Computed values

HSE06 predicts that rhombohedral Mg₄HgSe₂Te₃ in R3m has a volume of 31.1 Å³/atom.
PBEsol gives tetragonal Zn₂Y₃Sr in P4/mmm a phonon-limited resistivity at 300 K of 99.8 μΩ cm.
r²SCAN+rVV10 predicts that monoclinic TlMoOCl₄ in C2 (-1.5% biaxial strain parallel to (100)) has a lattice constant a of 11.93 Å, a lattice constant b of 3.981 Å, a lattice constant c of 7.223 Å, a density of 4.682 g/cm³, a mean distance to the nearest neighbour of 2.285 Å and a shortest distance from O to its first shell of neighbours of 1.694 Å.
PBEsol gives cubic CoCaNaH₆ in F4̄3m a volume of 9.1 Å³/atom.
LDA gives cubic Al₄TiSc in F4̄3m (in the unit cell of ScHfAl₄) a density of states within about 0.2 eV of the Fermi level of 0.521 states/eV per atom.
PBEsol predicts that tetragonal ordered GaP₀.₂As₀.₈ in I4̄m2 has a volume of 22.1 Å³/atom.
PBEsol predicts that tetragonal AgFeO₄ in I4̄ (in the unit cell of RuAgO₄) (remark: doubtful) has a mean distance from the Fe site to its 4 nearest neighbours of 1.637 Å.
r2SCAN predicts that Ta4Ni7Ir in C2/m has an energy of formation of -0.21 eV/atom.